Calculated properties

rutile HfO₂ (P4₂/mnm) by MACE-MPA-0 (machine-learned potential) => elastic constant C44 108.3 GPa, Poisson's ratio (Hill average) 0.289; vs expt.: HfO2 (phase not stated): Poisson's ratio 0.25 (bulk value)
trigonal Pb₂CGe (P3m1) by DFT-PBE => elastic constant C44 18.69 GPa, Poisson's ratio (Hill average) 0.321, longitudinal speed of sound in a polycrystal 3.074 km/s, transverse speed of sound in a polycrystal 1.579 km/s, elastic Debye temperature 176.7 K
wurtzite InAs (P6₃mc) by PBE+D3 (remark: doubtful) => elastic constant C44 19.87 GPa, Poisson's ratio (Hill average) 0.308, Vickers hardness (empirical estimate) 3.535 GPa, longitudinal speed of sound in a polycrystal 3.918 km/s, transverse speed of sound in a polycrystal 2.065 km/s, elastic Debye temperature 224.5 K; vs expt.: InAs (F-43m): Poisson's ratio 0.28 (polycrystal), longitudinal speed of sound 4.2 km/s, transverse speed of sound 2.35 km/s; InAs (sphalerite, F-43m): Debye temperature 249 K (0 K); InAs (zinc blende, F-43m): microindentation hardness 330 kgf/mm² (20 g load, PMT-3 microhardness tester)
trigonal ordered Cd₀.₅Hg₀.₅S (P3m1) by Stillinger-Weber (force field) => elastic constant C44 29.37 GPa